Simulation summary

LAK on r²SCAN geometries gives an O atom (bonded to 1 Ga and 2 Zn; to 1 Ga and 3 Zn without the defect; 3.40 Å from the defect) at interstitial H (charge +1; as a hydroxyl; nearest metals Zn at 2.4 Å, Zn at 2.4 Å, Zn at 2.4 Å, Ga at 2.4 Å and In at 2.7 Å) in amorphous InGaZnO4 of low density (5.53 g/cm³) (remark: such values missed their lab check; a learned potential made the glass) a C_Q(¹⁷O) of 3.65 MHz.